Simulation summary

tetragonal Bi2F4O2Sr in I4/mmm / G0W0@r2SCAN (with r2SCAN's spin-orbit coupling added) / calculated minimum direct band gap (G0W0+SOC): 4.51 eV / lowest direct bandgap relative to the fundamental bandgap (one-shot GW with spin-orbit interaction): 0.31 eV
orthorhombic AlC2NSi2 in Pmn2_1 / G0W0@r2SCAN / calculated minimum direct band gap (G0W0+SOC): 2.87 eV / lowest direct bandgap relative to the fundamental bandgap (one-shot GW with spin-orbit interaction): 0.10 eV
orthorhombic InLiNa4O4 in Pmmn / G0W0@r2SCAN (with r2SCAN's spin-orbit coupling added) / calculated minimum direct band gap (G0W0+SOC): 4.34 eV / lowest direct bandgap relative to the fundamental bandgap (one-shot GW with spin-orbit interaction): 0.00 eV
ilmenite NaO3Sb in R-3 / G0W0@r2SCAN (with r2SCAN's spin-orbit coupling added) / calculated minimum direct band gap (G0W0+SOC): 5.83 eV / lowest direct bandgap relative to the fundamental bandgap (one-shot GW with spin-orbit interaction): 0.17 eV
cubic As2S3 in I2_13 / G0W0@r2SCAN (with r2SCAN's spin-orbit coupling added) / calculated minimum direct band gap (G0W0+SOC): 3.90 eV / lowest direct bandgap relative to the fundamental bandgap (one-shot GW with spin-orbit interaction): 0.17 eV
SiC in P63 / G0W0@r2SCAN / calculated minimum direct band gap (G0W0+SOC): 4.24 eV / lowest direct bandgap relative to the fundamental bandgap (one-shot GW with spin-orbit interaction): 0.52 eV
cubic F4Li2Zn in Fd-3m / G0W0@r2SCAN (with r2SCAN's spin-orbit coupling added) / calculated minimum direct band gap (G0W0+SOC): 10.05 eV / lowest direct bandgap relative to the fundamental bandgap (one-shot GW with spin-orbit interaction): 0.00 eV
orthorhombic Ga2S2Se in Cmc2_1 / G0W0@r2SCAN (with r2SCAN's spin-orbit coupling added) / calculated minimum direct band gap (G0W0+SOC): 2.41 eV / lowest direct bandgap relative to the fundamental bandgap (one-shot GW with spin-orbit interaction): 0.04 eV
monoclinic Ag2CdS2Se2Si in C2 / G0W0@r2SCAN (with r2SCAN's spin-orbit coupling added) / calculated minimum direct band gap (G0W0+SOC): 1.93 eV / lowest direct bandgap relative to the fundamental bandgap (one-shot GW with spin-orbit interaction): 0.11 eV
rhombohedral Sb2Se2Te in R3m / G0W0@r2SCAN (with r2SCAN's spin-orbit coupling added) / calculated minimum direct band gap (G0W0+SOC): 0.29 eV / lowest direct bandgap relative to the fundamental bandgap (one-shot GW with spin-orbit interaction): 0.00 eV
tetragonal Al2As4GeHg in I-42m / G0W0@r2SCAN (with r2SCAN's spin-orbit coupling added) / calculated minimum direct band gap (G0W0+SOC): 1.32 eV / lowest direct bandgap relative to the fundamental bandgap (one-shot GW with spin-orbit interaction): 0.00 eV
orthorhombic Li3Nb2O6V in Cmcm / G0W0@r2SCAN (with r2SCAN's spin-orbit coupling added) / calculated minimum direct band gap (G0W0+SOC): 1.90 eV / lowest direct bandgap relative to the fundamental bandgap (one-shot GW with spin-orbit interaction): 0.00 eV
Be3WN4 in P-43m / G0W0@r2SCAN (with r2SCAN's spin-orbit coupling added) / calculated minimum direct band gap (G0W0+SOC): 4.62 eV / lowest direct bandgap relative to the fundamental bandgap (one-shot GW with spin-orbit interaction): 0.09 eV
tetragonal O4PbSi in I4_1/amd / G0W0@r2SCAN (with r2SCAN's spin-orbit coupling added) / calculated minimum direct band gap (G0W0+SOC): 2.16 eV / lowest direct bandgap relative to the fundamental bandgap (one-shot GW with spin-orbit interaction): 0.00 eV
trigonal MgTe in P-3m1 / G0W0@r2SCAN (with r2SCAN's spin-orbit coupling added) / calculated minimum direct band gap (G0W0+SOC): 3.46 eV / lowest direct bandgap relative to the fundamental bandgap (one-shot GW with spin-orbit interaction): 0.00 eV
CsIrTe2 in R-3m / G0W0@r2SCAN (with r2SCAN's spin-orbit coupling added) / calculated minimum direct band gap (G0W0+SOC): 1.56 eV / lowest direct bandgap relative to the fundamental bandgap (one-shot GW with spin-orbit interaction): 0.16 eV